First-principles data

## copper arsenate in P-1, No. 2
HSE06 results
clamped-ion dielectric permittivity ε(∞): 3.58
optical refractive index: 1.89
birefringence: 0.184
below-bandgap Fresnel reflectance: 0.095
αe: 17.0 Å³ per formula unit
experiment: Cu3(AsO4)2 (lammerite, P21/c): refractive index 1.9 (at 589 nm)

## MgY₂BaO₅ in Immm, No. 71
r²SCAN results
clamped-ion dielectric permittivity ε(∞): 3.98
ionic contribution to the dielectric constant: 18.8
optical refractive index: 2.00
birefringence: 0.028
below-bandgap Fresnel reflectance: 0.111
αe: 14.7 Å³ per formula unit

## Co₂Na₃SbO₆ in C2/m, No. 12
r2SCAN+U and HSE06 results
clamped-ion dielectric permittivity ε(∞): 3.37
ionic contribution to the dielectric constant: 5.22
optical refractive index: 1.83
birefringence: 0.211
below-bandgap Fresnel reflectance: 0.087
αe: 14.0 Å³ per formula unit

## NiMnV2O7 in C2
r2SCAN+U and HSE06 results
clamped-ion dielectric permittivity ε(∞): 4.85
optical refractive index: 2.20
birefringence: 0.060
below-bandgap Fresnel reflectance: 0.141
αe: 18.0 Å³ per formula unit
wavenumber of the highest-lying longitudinal polar phonon: 1001 cm⁻¹

## Sr2CaSb2 in P-3m1
r2SCAN and r2SCAN+rVV10 results
clamped-ion dielectric permittivity ε(∞): 8.32
ionic contribution to the dielectric constant: 7.36
optical refractive index: 2.88
birefringence: 0.057
below-bandgap Fresnel reflectance: 0.235
αe: 30.8 Å³ per formula unit

## Fe(H2PO2)3 in R-3
HSE06 results
clamped-ion dielectric permittivity ε(∞): 3.03
optical refractive index: 1.74
birefringence: 0.103
below-bandgap Fresnel reflectance: 0.073
αe: 15.7 Å³ per formula unit

## Fe3F8·2H2O in P-1
r2SCAN+U and HSE06 results
clamped-ion dielectric permittivity ε(∞): 2.50
ionic contribution to the dielectric constant: 4.30
optical refractive index: 1.58
birefringence: 0.091
below-bandgap Fresnel reflectance: 0.051
αe: 14.7 Å³ per formula unit

## Er₃LaS₆ in P2₁/m, No. 11
r²SCAN results
clamped-ion dielectric permittivity ε(∞): 6.28
ionic contribution to the dielectric constant: 9.48
optical refractive index: 2.51
birefringence: 0.040
below-bandgap Fresnel reflectance: 0.184
αe: 35.7 Å³ per formula unit

## aluminium fluoride in Im-3, No. 204
r²SCAN results
clamped-ion dielectric permittivity ε(∞): 1.90
ionic contribution to the dielectric constant: 2.79
optical refractive index: 1.38
birefringence: 0.000
below-bandgap Fresnel reflectance: 0.025
αe: 2.43 Å³ per formula unit
experiment: AlF3 (triclinic): refractive index 1.38 (at 589 nm)

## BeZnSe₂ in Pna2₁, No. 33
r²SCAN results
clamped-ion dielectric permittivity ε(∞): 5.97
ionic contribution to the dielectric constant: 2.58
optical refractive index: 2.44
birefringence: 0.037
below-bandgap Fresnel reflectance: 0.176
αe: 11.8 Å³ per formula unit

## cotunnite (lead(II) chloride) in Pnma, No. 62
r2SCAN and r2SCAN+rVV10 results
clamped-ion dielectric permittivity ε(∞): 4.72
ionic contribution to the dielectric constant: 27.0
optical refractive index: 2.17
birefringence: 0.059
below-bandgap Fresnel reflectance: 0.137
αe: 10.2 Å³ per formula unit
experiment: electronic permittivity 4.5 (square of refractive index), refractive index 2.217 (293 K)

## ZrY₃O₆ in R-3, No. 148
r²SCAN results
remark: has imaginary modes
clamped-ion dielectric permittivity ε(∞): 6.61
optical refractive index: 2.57
birefringence: 0.896
below-bandgap Fresnel reflectance: 0.194
αe: 22.5 Å³ per formula unit
wavenumber of the highest-lying longitudinal polar phonon: 608 cm⁻¹

## Zn₂MgS₃ in Cmc2₁, No. 36
r²SCAN results
clamped-ion dielectric permittivity ε(∞): 4.77
ionic contribution to the dielectric constant: 2.93
optical refractive index: 2.18
birefringence: 0.025
below-bandgap Fresnel reflectance: 0.138
αe: 16.4 Å³ per formula unit

## V₄SrO₉ in P4/n, No. 85
PBEsol+U results
clamped-ion dielectric permittivity ε(∞): 4.01
ionic contribution to the dielectric constant: 3.62
optical refractive index: 2.00
birefringence: 0.055
below-bandgap Fresnel reflectance: 0.111
αe: 22.1 Å³ per formula unit

## KCa₁₂Si₄O₂₆S₂F in R-3m, No. 166
HSE06 results
clamped-ion dielectric permittivity ε(∞): 2.73
optical refractive index: 1.65
birefringence: 0.015
below-bandgap Fresnel reflectance: 0.060
αe: 53.2 Å³ per formula unit

## K₂Co₃V₂O₁₀H₂ in C2/m, No. 12
HSE06 results
clamped-ion dielectric permittivity ε(∞): 3.50
optical refractive index: 1.87
birefringence: 0.054
below-bandgap Fresnel reflectance: 0.092
αe: 24.9 Å³ per formula unit